{"compound": "YNiRuSi2", "space_group": "#119", "method": "r2SCAN meta-GGA", "remark": "metallic, and in good metals electrons carry most of the heat", "bulk over shear modulus": 1.68, "longitudinal sound speed [km/s]": 6.57, "transverse sound speed [km/s]": 3.79, "mean sound speed [km/s]": 4.20, "Debye temperature [K]": 501, "minimum lattice thermal conductivity [W/(m K)]": 1.3}
{"compound": "ordered In0.5Ga0.5F2", "space_group": "#15", "method": "r2SCAN+rVV10", "electron effective mass [electron masses]": 0.59}
{"compound": "Au5AlSn2", "space_group": "#12", "method": "r2SCAN meta-GGA", "unscreened plasma energy of free electrons [eV]": 6.43, "least unscreened plasma energy over polarisations [eV]": 5.82, "lowest plasmon [eV]": 10.71, "plasmonic quality −ε1/ε2 at 633 nm": 1.2, "sunlight absorbed by an opaque piece [%]": 22, "daylight through a 10 nm film [%]": 21}
{"compound": "MgCoSi2", "space_group": "#63", "method": "r2SCAN meta-GGA", "mean Bader charge (Mg) [e]": 1.62, "mean Bader charge (Co) [e]": -1.27, "mean Bader charge (Si) [e]": -0.18}
{"compound": "Mn(BH4)2", "space_group": "#142", "method": "r2SCAN meta-GGA", "electron mass (in the ab plane) [m_e]": 3.2, "electron mass (along c) [m_e]": 2.3}
{"compound": "ZnMnP2O7", "space_group": "P21/c", "method": "r2SCAN+U", "hole mass (at 7° from the normal to the bc plane) [m_e]": 6.2, "hole mass (along b) [m_e]": 8.8, "hole mass (at 7° from c) [m_e]": 14}
{"compound": "CuTi6N4", "space_group": "Cmcm", "method": "r2SCAN meta-GGA", "nearest neighbours (Ti–N) [Å]": 2.02, "nearest neighbours (Cu–Ti) [Å]": 2.48}
{"compound": "Zr2MnRh", "space_group": "#123", "method": "r2SCAN meta-GGA", "mean Bader basin volume (Zr) [Å³]": 15.0, "mean Bader basin volume (Mn) [Å³]": 18.3, "mean Bader basin volume (Rh) [Å³]": 23.1}
{"compound": "Y8GeBi3Te4", "space_group": "#166", "method": "r2SCAN+rVV10", "states at the Fermi level per eV per atom of its element (Te 5p)": 0.074}
{"compound": "Ba2GdNpO6", "space_group": "#225", "method": "r2SCAN+U", "magnetisation [T]": 0.62}
{"compound": "C13H14FeO5", "space_group": "P-1", "method": "r2SCAN+rVV10", "volume [Å³ per atom]": 9.4}
{"compound": "BaCrCoP2", "space_group": "#119", "method": "r2SCAN meta-GGA", "permittivity at 633 nm (ε1)": 6.8, "permittivity at 633 nm (ε2)": 13}